DFT results

Ge3Si5C5Sn3 [P3m1] (+1% [1-100] uniaxial strain) was studied in rev-vdW-DF2, where its mean ε_trans equals -0.268 %.
Within PBEsol, cadmium zinc tin oxide (CdZnSn2O6) [R3] (+0.75% [0001] uniaxial strain) is found to have a mean ε_trans of -0.164 %.
Within PBE, β-Si3N4 [P63/m] (-1.6% uniaxial strain along [0001]) is found to have a mean ε_trans of 0.284 %.
magnesium cadmium zinc sulfide (MgCd3Zn2S6) [P3m1] (+0.75% [1-100] uniaxial strain) was studied in PBE, where its mean ε_trans equals -0.250 %.
Within PBEsol, Ti3NbCo8 [P-4m2] (+1% uniaxial strain along [110]) is found to have a mean ε_trans of -0.307 %.
tantalum tungsten carbide (TaWC2) [R-3m] (-1.2% [1-100] uniaxial strain) was studied in PBE, where its mean ε_trans equals 0.338 %.
Lu4IrAuAg2 [R-3m] (-2.4% uniaxial strain along [0001]) was studied in PBEsol, where its mean ε_trans equals 0.732 %.
Within PBEsol, stannite-type Cu2CdSiTe4 (+1.6% [110] uniaxial strain) (remark: doubtful) is found to have a mean ε_trans of -0.471 %.
Within rev-vdW-DF2, Sc2Ge2Te5 [P-3m1] (-3.6% uniaxial strain along [0001]) is found to have a mean ε_trans of 0.897 %.
HgZnSeTe [R3m] (-3% [0001] uniaxial strain) was studied in PBE, where its mean ε_trans equals 0.839 %.
Ga5AlAs6 [P3m1] (+0.8% uniaxial strain along [1-100]) was studied in PBE, where its mean ε_trans equals -0.180 %.
Within PBEsol, K2O6BrCl [R3m] (+3.6% [1-100] uniaxial strain) is found to have a mean ε_trans of -1.189 %.
Within PBE+D3(BJ), HfSSe [P3m1] (-0.75% [1-100] uniaxial strain) is found to have a mean ε_trans of 0.131 %.
chromium iron nickel carbide (Cr3Fe3Ni2C2) [P-4m2] (-1.6% [110] uniaxial strain) was studied in PBEsol (remark: doubtful), where its mean ε_trans equals 0.470 %.
TiTaRu2 [P4/mmm] (+1% uniaxial strain along [001]) was studied in PBE, where its mean ε_trans equals -0.423 %.
Sn3STe2 [P-3m1] (-1% [0001] uniaxial strain) was studied in PBEsol, where its mean ε_trans equals 0.336 %.